First-principles data

HISS predicts that the neutral Sn vacancy (V_Sn) in YRh₂Sn (No. 194) (supercell size: 32 atoms) has a density of states within about 0.4 eV of the Fermi level of 0.459 states/eV per atom.
r²SCAN gives Pt substituting for Ni (site 1 of 2) in Ni3Al2 (Fdd2) (1 in 18) a density of states within about 0.4 eV of the Fermi level of 0.607 states/eV per atom.